formula  case  functional  remark  result
amorphous InGaZnO4 (cooled at 270 K/ps)  In atom (bonded to 6 O; 2.65 Å from the defect) at interstitial H (charge -1; as a hydroxyl; nearest metals Zn at 2.6 Å, In at 2.7 Å, In at 2.7 Å, In at 2.7 Å and In at 2.9 Å)  HSE06 on r²SCAN geometries  such values missed their lab check, which had only other elements; a learned potential made the glass; it may ionize in a larger cell; metals trap two of the electrons, and in HSE06 such forms are almost never as stable as charge +1  quadrupole coupling C_Q of ¹¹⁵In -162 MHz
amorphous InGaZnO_x (In/Ga/Zn molar ratio 3/1/1)  In atom (bonded to 5 O; to 6 O without the defect; 2.72 Å from the defect) at an O vacancy holding two H (charge +2; as one H on metal and a hydroxyl; the missing O was bonded to 3 In; nearest metals In at 1.8 Å, In at 2.5 Å, In at 2.7 Å, Zn at 3.3 Å and In at 3.5 Å)  r²SCAN  such values missed their lab check, which had only other elements; a learned potential made the glass  quadrupole coupling C_Q of ¹¹⁵In 357 MHz; field-gradient asymmetry η 0.20
amorphous In-Ga-Zn oxide (In:Ga:Zn = 10:1:1)  In atom (with a share of the trapped electrons; neighbours O at 2.08, 2.09, 2.18 and 2.25 Å; nearest metal In at 3.03 Å; 5.25 Å from the defect) at interstitial H (charge -1; as a hydroxyl; nearest metals In at 2.6 Å, In at 2.6 Å, In at 2.8 Å, In at 2.9 Å and In at 3.0 Å)  LAK on r²SCAN geometries  such values missed their lab check, which had only other elements; a learned potential made the glass; it may ionize in a larger cell; metals trap two of the electrons, and in HSE06 such forms are almost never as stable as charge +1; includes a lasting rearrangement of the glass; the sign means little, as η is near 1  quadrupole coupling C_Q of ¹¹⁵In 107 MHz; field-gradient asymmetry η 0.84
amorphous InGaZnO_x (In/Ga/Zn molar ratio 3/1/2)  In atom (bonded to 5 O at 2.06 to 2.22 Å), undefected host, quenched structure no. 3  r²SCAN with semicore states  such values missed their lab check, which had only other elements; a learned potential made the glass  quadrupole coupling C_Q of ¹¹⁵In 221 MHz
amorphous In-Ga-O with In:Ga = 3:1  In atom (bonded to 6 O at 2.09 to 2.39 Å) (the higher in coupling of 2 such), undefected host, quenched structure no. 2  HSE06 on r²SCAN geometries  such values missed their lab check, which had only other elements; a learned potential made the glass  quadrupole coupling C_Q of ¹¹⁵In 174 MHz
amorphous In-Ga-Zn oxide (In:Ga:Zn = 4:1:1)  In atom (bonded to 6 O; 3.23 Å from the defect) at an O vacancy holding one H (charge -1; as H on metal; the missing O was bonded to 4 In; nearest metals Ga at 1.7 Å, In at 1.7 Å, In at 1.8 Å, In at 3.2 Å and Zn at 3.6 Å)  HSE06 on r²SCAN geometries  such values missed their lab check, which had only other elements; a learned potential made the glass; it may ionize in a larger cell; metals trap two of the electrons, and in HSE06 such forms are almost never as stable as charge +1  quadrupole coupling C_Q of ¹¹⁵In -194 MHz
amorphous InGaZnO_x (In/Ga/Zn molar ratio 5/1/6)  In atom (with a share of the trapped electrons; neighbours O at 2.10, 2.16 and 2.23 Å; nearest metal Zn at 2.56 Å; 3.57 Å from the defect) at interstitial H (charge -1; as a hydroxyl; nearest metals In at 2.2 Å, Zn at 2.4 Å, Zn at 2.5 Å, In at 2.5 Å and In at 2.9 Å)  LAK on r²SCAN geometries  such values missed their lab check, which had only other elements; a learned potential made the glass; metals trap two of the electrons, and in HSE06 such forms are almost never as stable as charge +1; includes a lasting rearrangement of the glass  quadrupole coupling C_Q of ¹¹⁵In -416 MHz; field-gradient asymmetry η 0.48
amorphous In-Zn-O with In:Zn = 1:3  In atom (bonded to 5 O at 2.07 to 2.16 Å), undefected host, quenched structure no. 2  HSE06 on r²SCAN geometries  such values missed their lab check, which had only other elements; a learned potential made the glass  quadrupole coupling C_Q of ¹¹⁵In 106 MHz
amorphous InGaZnO_x (In/Ga/Zn molar ratio 2/1/1)  In atom (bonded to 6 O at 2.14 to 2.28 Å), undefected host, quenched structure no. 3  LAK on r²SCAN geometries  such values missed their lab check, which had only other elements; a learned potential made the glass  quadrupole coupling C_Q of ¹¹⁵In 171 MHz
amorphous In-Ga-O with In:Ga = 1:1  In atom (bonded to 6 O; 3.73 Å from the defect) at an O vacancy holding one H (charge -1; as H on metal; the missing O was bonded to 1 In and 2 Ga; nearest metals Ga at 1.9 Å, Ga at 2.0 Å, In at 2.2 Å, In at 3.1 Å and Ga at 3.2 Å)  LAK on r²SCAN geometries  such values missed their lab check, which had only other elements; a learned potential made the glass; it may ionize in a larger cell; metals trap two of the electrons, and in HSE06 such forms are almost never as stable as charge +1  quadrupole coupling C_Q of ¹¹⁵In -157 MHz
amorphous InGaZnO_x (In/Ga/Zn molar ratio 1/3/2)  In atom (bonded to 5 O; 2.97 Å from the defect) at an O vacancy (charge +2; the missing O was bonded to 2 In and 1 Ga; nearest metals Ga at 2.0 Å, Ga at 2.4 Å, In at 2.4 Å, In at 3.0 Å and Ga at 3.0 Å)  HSE06 on r²SCAN geometries  such values missed their lab check, which had only other elements; a learned potential made the glass; includes a lasting rearrangement of the glass  quadrupole coupling C_Q of ¹¹⁵In -199 MHz
In₂O₃ (amorphous)  In atom (bonded to 5 O; 2.58 Å from the defect) at an O vacancy holding two H (charge +2; as one H on metal and a hydroxyl; the missing O was bonded to 4 In; nearest metals In at 2.1 Å, In at 2.5 Å, In at 2.8 Å, In at 2.9 Å and In at 3.5 Å)  r²SCAN  such values missed their lab check, which had only other elements; a learned potential made the glass  quadrupole coupling C_Q of ¹¹⁵In 350 MHz; field-gradient asymmetry η 0.77
amorphous In-Zn oxide (In:Zn = 5:1)  In atom (bonded to 6 O; 3.72 Å from the defect) at interstitial H (charge -1; as H on metal; nearest metals In at 1.9 Å, In at 1.9 Å, Zn at 2.8 Å, Zn at 2.9 Å and In at 3.1 Å)  LAK on r²SCAN geometries  such values missed their lab check, which had only other elements; a learned potential made the glass; usually not the lowest form at this charge; includes a lasting rearrangement of the glass  quadrupole coupling C_Q of ¹¹⁵In 193 MHz
amorphous InGaZnO_x (In/Ga/Zn molar ratio 5/1/3)  In atom (bonded to 5 O; 3.29 Å from the defect) at an O vacancy holding one H (charge +1; as H on metal; the missing O was bonded to 3 In and 1 Zn; nearest metals In at 1.9 Å, In at 2.5 Å, In at 2.5 Å, Zn at 2.6 Å and In at 3.3 Å)  LAK on r²SCAN geometries  such values missed their lab check, which had only other elements; a learned potential made the glass; includes a lasting rearrangement of the glass  quadrupole coupling C_Q of ¹¹⁵In -271 MHz
amorphous In-Zn-O with In:Zn = 1:2  In atom (bonded to 5 O at 2.05 to 2.59 Å), undefected host, quenched structure no. 2  HSE06 on r²SCAN geometries  such values missed their lab check, which had only other elements; a learned potential made the glass  quadrupole coupling C_Q of ¹¹⁵In 297 MHz